gaseous PtCl2(tmeda), name: dichloro(tetramethylethylenediamine)platinum / B2GP-PLYP-D3(BJ)//ωB97X-D3(BJ) (remark: not checked against measurements) / vertical ionization potential 7.83 eV / IE_ad 7.62 eV / electron affinity (adiabatic, anion in loosely held pieces) 0.31 eV / E(neutral) − E(anion) at the optimised anion geometry (weakly bound fragments) 3.97 eV
gaseous Zn(dmp)2, name: bis(3-dimethylaminopropyl)zinc / PBE0-D3(BJ)//ωB97X-D3(BJ) (remark: not checked against measurements) / vertical ionization potential 7.18 eV / IE_ad 6.39 eV
gaseous Co(CF3)(CO)4, name: tetracarbonyl(trifluoromethyl)cobalt / PBE0-D3(BJ)//ωB97X-D3(BJ) (remark: not checked against measurements; the double hybrid and the other functionals disagree) / vertical ionization potential 8.94 eV / IE_ad 8.17 eV / vertical electron affinity EA_v 0.50 eV / adiabatic electron affinity (AEA) 1.33 eV / vertical detachment energy of the anion 2.46 eV
gaseous HfCl3(hmds), name: (bis(trimethylsilyl)amido)trichlorohafnium / r2SCAN-D4//ωB97X-D3(BJ) (remark: not checked against measurements) / vertical ionization potential 8.78 eV / IE_ad 8.41 eV / vertical electron affinity EA_v 0.27 eV / adiabatic electron affinity (AEA) 0.91 eV / vertical detachment energy of the anion 1.89 eV
gaseous Zr(NMe2)(OH)3, name: (dimethylamido)trihydroxozirconium / CCSD(T)//ωB97X-D3(BJ) (remark: not checked against measurements) / vertical ionization potential 8.14 eV / IE_ad 7.45 eV
gaseous CoCp(C2Me2)(CO), name: (2-butyne)(carbonyl)(cyclopentadienyl)cobalt / ωB97M-V//ωB97X-D3(BJ) (remark: not checked against measurements; the double hybrid and the other functionals disagree) / vertical ionization potential 6.84 eV / IE_ad 6.19 eV / adiabatic electron affinity (AEA) for forming the rearranged anion 0.94 eV
gaseous WCl5(OtBu), name: (tert-butoxo)pentachlorotungsten / ωB97M-V//ωB97X-D3(BJ) (remark: not checked against measurements) / vertical ionization potential 10.48 eV
gaseous ZnEt2(OH2), name: aquadiethylzinc / CCSD(T)//ωB97X-D3(BJ) (remark: not checked against measurements) / vertical ionization potential 8.31 eV / IE_ad 7.63 eV
gaseous Te(NEtMe)2, name: bis(ethylmethylamido)tellurium / ωB97M-V//ωB97X-D3(BJ) (remark: not checked against measurements) / vertical ionization potential 7.81 eV / adiabatic electron affinity (AEA) 0.42 eV / vertical detachment energy of the anion 1.84 eV
gaseous PMe2(OiPr), name: isopropoxydimethylphosphine / B2GP-PLYP-D3(BJ)//ωB97X-D3(BJ) (remark: not checked against measurements) / vertical ionization potential 8.39 eV / IE_ad 7.45 eV
gaseous As(NH2)(NHtBu)2, name: aminobis(tert-butylamino)arsine / r2SCAN-D4//ωB97X-D3(BJ) (remark: not checked against measurements) / vertical ionization potential 7.11 eV / IE_ad 6.98 eV
gaseous LaH(NMe2)2, name: bis(dimethylamido)hydridolanthanum / PBE0-D3(BJ)//ωB97X-D3(BJ) (remark: not checked against measurements) / vertical ionization potential 7.16 eV / IE_ad 6.71 eV / vertical electron affinity EA_v 0.36 eV / adiabatic electron affinity (AEA) 0.44 eV / vertical detachment energy of the anion 0.57 eV
gaseous VCl3(OtBu), name: (tert-butoxo)trichlorovanadium / ωB97M-V//ωB97X-D3(BJ) (remark: not checked against measurements; far from the other functionals) / vertical ionization potential 8.94 eV / vertical detachment energy of the anion 4.00 eV
gaseous FeBr2(CO)2, name: dibromodicarbonyliron / ωB97M-V//ωB97X-D3(BJ) (remark: not checked against measurements; unsure, as CCSD(T) disagrees) / vertical ionization potential 9.23 eV
gaseous Te(NH2)(OtBu), name: amido(tert-butoxo)tellurium / CCSD(T)//ωB97X-D3(BJ) (remark: not checked against measurements) / vertical ionization potential 7.99 eV / IE_ad 7.63 eV / adiabatic electron affinity (AEA) 0.64 eV / vertical detachment energy of the anion 2.10 eV
gaseous SiPhCl2, name: dichloro(phenyl)silicon / CCSD(T)//ωB97X-D3(BJ) (remark: not checked against measurements) / vertical ionization potential 7.94 eV / IE_ad 6.81 eV / vertical electron affinity EA_v 1.55 eV / adiabatic electron affinity (AEA) 2.40 eV / vertical detachment energy of the anion 3.25 eV
gaseous Hf(OMe)3(OSiMe3), name: trimethoxo(trimethylsiloxo)hafnium / r2SCAN-D4//ωB97X-D3(BJ) (remark: not checked against measurements) / vertical ionization potential 8.46 eV / IE_ad 8.53 eV
gaseous MoCl(NCMe)2, name: bis(acetonitrile)chloromolybdenum / CCSD(T)//ωB97X-D3(BJ) (remark: not checked against measurements) / vertical ionization potential 7.71 eV / vertical electron affinity EA_v 1.14 eV / vertical detachment energy of the anion 1.91 eV
gaseous SiCl3(hmds), name: (bis(trimethylsilyl)amino)trichlorosilane / PBE0-D3(BJ)//ωB97X-D3(BJ) (remark: not checked against measurements) / vertical ionization potential 8.99 eV / IE_ad 8.54 eV / adiabatic electron affinity (AEA) 0.49 eV / vertical detachment energy of the anion 2.69 eV
gaseous FeI2(CO)2, name: dicarbonyldiiodoiron / CCSD(T)//ωB97X-D3(BJ) (remark: not checked against measurements; a ground state's spin is unsure; this method's vertical and adiabatic electronic energies are in an impossible order, so at least one is poor) / vertical ionization potential 8.45 eV / adiabatic ionisation potential (AIP) for forming the rearranged cation 8.64 eV
gaseous NbCl5(OMe2), name: pentachloro(dimethyl ether)niobium / B2GP-PLYP-D3(BJ)//ωB97X-D3(BJ) (remark: not checked against measurements) / vertical ionization potential 10.39 eV / IE_ad 9.49 eV / vertical electron affinity EA_v 2.38 eV / adiabatic electron affinity (AEA) 2.78 eV / vertical detachment energy of the anion 2.97 eV
gaseous Si(iBu)F3, name: trifluoro(isobutyl)silane / CCSD(T)//ωB97X-D3(BJ) (remark: not checked against measurements) / vertical ionization potential 11.66 eV / IE_ad 10.53 eV
gaseous Nb(OEt)2, name: diethoxoniobium / CCSD(T)//ωB97X-D3(BJ) (remark: not checked against measurements) / vertical ionization potential 6.79 eV / IE_ad 6.55 eV / adiabatic electron affinity (AEA) 0.56 eV / vertical detachment energy of the anion 0.57 eV
gaseous TiCl3(NSi2H6), name: trichloro(disilylamido)titanium / CCSD(T)//ωB97X-D3(BJ) (remark: not checked against measurements) / vertical ionization potential 10.39 eV / vertical electron affinity EA_v 1.74 eV
gaseous Hf(NMe2)3(OAc), name: (acetato)tris(dimethylamido)hafnium / B2GP-PLYP-D3(BJ)//ωB97X-D3(BJ) (remark: not checked against measurements) / vertical ionization potential 7.60 eV / IE_ad 6.78 eV
gaseous AsMe2(NEt2), name: (diethylamino)dimethylarsine / PBE0-D3(BJ)//ωB97X-D3(BJ) (remark: not checked against measurements) / vertical ionization potential 7.65 eV / IE_ad 6.95 eV
gaseous W(CO)5(thf), name: pentacarbonyl(tetrahydrofuran)tungsten / PBE0-D3(BJ)//ωB97X-D3(BJ) (remark: not checked against measurements) / vertical ionization potential 7.45 eV / IE_ad 7.27 eV / vertical electron affinity EA_v 0.57 eV / electron affinity (adiabatic, anion in loosely held pieces) 1.28 eV / E(neutral) − E(anion) at the optimised anion geometry (weakly bound fragments) 2.55 eV
gaseous CoH(cod), name: (1,5-cyclooctadiene)hydridocobalt / r2SCAN-D4//ωB97X-D3(BJ) (remark: not checked against measurements; a ground state's spin is unsure) / vertical ionization potential 6.74 eV / adiabatic ionisation potential (AIP) for forming the rearranged cation 6.28 eV / adiabatic electron affinity (AEA) 0.82 eV
gaseous InCl2(iPr-amd), name: dichloro(N,N'-diisopropylacetamidinato)indium / ωB97M-V//ωB97X-D3(BJ) (remark: not checked against measurements) / vertical ionization potential 8.25 eV / IE_ad 7.88 eV / adiabatic electron affinity (AEA) 1.05 eV / vertical detachment energy of the anion 2.40 eV
gaseous TeCl(NiPr2), name: chloro(diisopropylamido)tellurium / PBE0-D3(BJ)//ωB97X-D3(BJ) (remark: not checked against measurements) / vertical ionization potential 7.91 eV / vertical electron affinity EA_v 0.22 eV / adiabatic electron affinity (AEA) 1.49 eV / vertical detachment energy of the anion 2.88 eV
gaseous Mn(iPr-amd)2, name: bis(N,N'-diisopropylacetamidinato)manganese / ωB97M-V//ωB97X-D3(BJ) (remark: not checked against measurements; spin-contaminated) / vertical ionization potential 6.88 eV
gaseous SbCl3(NHMe2), name: trichloro(dimethylamine)antimony / B2GP-PLYP-D3(BJ)//ωB97X-D3(BJ) (remark: not checked against measurements) / vertical ionization potential 9.23 eV / adiabatic ionization potential (cation consists of loosely bound fragments) 8.15 eV / vertical electron affinity EA_v 0.03 eV / adiabatic electron affinity (AEA) 1.56 eV / vertical detachment energy of the anion 3.33 eV